First-principles data

Task: estimate the r2SCAN+rVV10 result for BaSeS3 in Pnma (at 600 K).
Answer: third-order anharmonic force in classically sampled thermal configurations as a percent of the harmonic force 27, percent of heat-carrying phonon scattering due to four-phonon processes 14 and percentage of lattice thermal conductivity from wave-like tunnelling 27

Task: estimate the r2SCAN+rVV10 result for anti-PbCl2-type Cs₂Se (at a temperature of 300 K).
Answer: third-order anharmonic force in classically sampled thermal configurations as a percent of the harmonic force 28, percent of heat-carrying phonon scattering due to four-phonon processes 18 and percentage of lattice thermal conductivity from wave-like tunnelling 27

Task: estimate the r2SCAN+U result for Au₂NiGeO₄ in P2/m, no. 10 (at a temperature of 600 K).
Answer: third-order anharmonic force in classically sampled thermal configurations as a percent of the harmonic force 22, percent of heat-carrying phonon scattering due to four-phonon processes 18 and percentage of lattice thermal conductivity from wave-like tunnelling 4

Q: What does r2SCAN+rVV10 give for Gd₂GeCl₂ in P3̄m1, no. 164 (at a temperature of 600 K)?
A: The third-order anharmonic force in classically sampled thermal configurations as a percent of the harmonic force is 29, the percent of heat-carrying phonon scattering due to four-phonon processes is 11 and the percentage of lattice thermal conductivity from wave-like tunnelling is 3.

Q: What does r2SCAN meta-GGA give for Ta₂MgO₆ in Pmn2₁, no. 31 (at a temperature of 300 K)?
A: The third-order anharmonic force in classically sampled thermal configurations as a percent of the harmonic force is 13, the percent of heat-carrying phonon scattering due to four-phonon processes is 6 and the percentage of lattice thermal conductivity from wave-like tunnelling is 10.

Q: What does r2SCAN+U give for beta-CrPO₄ in Cmcm, no. 63 (at a temperature of 600 K)?
A: The third-order anharmonic force in classically sampled thermal configurations as a percent of the harmonic force is 17, the percent of heat-carrying phonon scattering due to four-phonon processes is 6 and the percentage of lattice thermal conductivity from wave-like tunnelling is 3.

Task: estimate the r2SCAN+rVV10 result for BSF in P21/m (at 600 K).
Answer: third-order anharmonic force in classically sampled thermal configurations as a percent of the harmonic force 21, percent of heat-carrying phonon scattering due to four-phonon processes 33 and percentage of lattice thermal conductivity from wave-like tunnelling 8

Q: What does r2SCAN+U give for FeAu3O6 in C2/m (at 300 K)?
A: The third-order anharmonic force in classically sampled thermal configurations as a percent of the harmonic force is 14, the percent of heat-carrying phonon scattering due to four-phonon processes is 7 and the percentage of lattice thermal conductivity from wave-like tunnelling is 1.

Q: What does r2SCAN+U+rVV10 give for Cr₂O₅ in Pmmn, no. 59 (at a temperature of 300 K)?
A: The third-order anharmonic force in classically sampled thermal configurations as a percent of the harmonic force is 15, the percent of heat-carrying phonon scattering due to four-phonon processes is 19 and the percentage of lattice thermal conductivity from wave-like tunnelling is 4.

Q: What does r2SCAN+U+rVV10 give for V₃O₇ in Pmmn, no. 59 (at a temperature of 300 K)?
A: The third-order anharmonic force in classically sampled thermal configurations as a percent of the harmonic force is 15, the percent of heat-carrying phonon scattering due to four-phonon processes is 9 and the percentage of lattice thermal conductivity from wave-like tunnelling is 6.

Task: estimate the r2SCAN+rVV10 result for Bi₂Ge₃Te₆ in R3m, no. 160 (at a temperature of 300 K).
Answer: third-order anharmonic force in classically sampled thermal configurations as a percent of the harmonic force 21, percent of heat-carrying phonon scattering due to four-phonon processes 12 and percentage of lattice thermal conductivity from wave-like tunnelling 9

Task: estimate the r2SCAN meta-GGA result for Ba₃Si₆O₉N₄ in P3, no. 143 (at a temperature of 600 K).
Answer: third-order anharmonic force in classically sampled thermal configurations as a percent of the harmonic force 19, percent of heat-carrying phonon scattering due to four-phonon processes 12 and percentage of lattice thermal conductivity from wave-like tunnelling 28